According to r²SCAN + T-matrix and Boltzmann transport, V on Si's site in 4H-SiC (P63mc) (4H polytype, quasi-cubic (k) Si site, charge -1, 2 unpaired electrons, no free-carrier scattering, 1e20 defects/cm³, 300 K, relaxation-time approximation) (remark: this method missed its lab check on dopants that give free carriers; the defect's scattering is probably a little low; leaves out scattering by the defect's spin or reorientation) has a phonon frequency (below which 50% of the heat is carried) of 2.7 THz and a phonon mean free path (below which 50% of the heat is carried) of 1300 nm. According to HSE06 (partly with r²SCAN force constants) + T-matrix and Boltzmann transport, the Pt_Ga defect in monoclinic Ga2O3 (octahedrally coordinated Ga site, charge state +1, 1×10²⁰ defects per cm³, relaxation time approximation at 300 K, excluding scattering by free carriers) (remark: the same calculation in r2SCAN missed its lab check on dopants that give free carriers; the defect's scattering is probably a little low) has a phonon frequency (below which 50% of the heat is carried) of 2.2 THz and a phonon mean free path (below which 50% of the heat is carried) of 69 nm.